## splitting of a free HNC molecule into neutral NH and C fragments, parent molecule: hydrogen isocyanide
r2SCAN-D4//ωB97X-D3(BJ) results
remark: not checked against measurements
bond dissociation energy (BDE) at 0 K: 8.84 eV

## vacuum-separated HfO2 (011) slab containing 8 cation layers and constructed from the monoclinic structure (space group P21/c), each surface carrying 1 added HF per 37 Å²
r2SCAN+rVV10 results
remark: not checked against measurements; sensitive to the arrangement of H; the k-mesh can miss a band edge
E_vac − E_CBM(bulk) averaged over both faces: 3.07 eV